compound & symmetry & theory & result \\
\hline
Sc$_{4}$Pt$_{3}$Al$_{16}$ & P4/mmm, #123 & r²SCAN & field gradient Vzz (Sc) 1.73 ×10²¹ V/m²; field gradient's asymmetry (Sc) 0.95; quadrupole coupling size (Sc) 9.18 MHz; highest NQR line (Sc) 1.78 MHz \\
Pd7AsP2 & I4/mmm & r²SCAN & unscreened plasma energy of free electrons 3.80 eV; least unscreened plasma energy over polarisations 1.58 eV; lowest plasmon 16.81 eV; plasmonic quality −ε1/ε2 at 633 nm 0.18; sunlight absorbed by an opaque piece 39 %; daylight through a 10 nm film 28 % \\
ZnMnP$_{2}$O$_{7}$ & P$\bar{1}$, #2 & r2SCAN+U shifted to the HSE06 gap & onset of direct absorption at 1 per μm 6.01 eV; calculated onset above band gap 1.32 eV; onset of direct absorption at 10 per μm 7.36 eV; direct absorption at 589 nm 0.00 per μm; efficiency of an ideal solar cell 0.5 μm thick by direct absorption 0.0 % \\
La$_{2}$Cr$_{3}$Si$_{4}$ & P2$_{1}$/c, #14 & r²SCAN & electrons per atom (filled shells, La 5d) 2.2; band centre from the Fermi level (filled shells, La 5d) -2.31 eV; electrons per atom (filled shells, La 4f) 0.2; band centre from the Fermi level (filled shells, La 4f) -1.51 eV; electrons per atom (filled shells, Cr 3d) 5.0; band centre from the Fermi level (filled shells, Cr 3d) -2.11 eV \\